1. OH-terminated amorphous SiO2 (4.1 OH nm⁻²), hexamethyldisilazane adsorbed, 1.45 nm² supercell, gas pressure 10 Pa: transition-state theory on optB88-vdW//r2SCAN+rVV10 (remark: not checked against measurements; one patch of a glass that a learned potential made; the reference surface relaxed to a lower form; the slab has a lower form) log10 θ_mol,eq (fractional, non-reactive) at 250 °C -2.1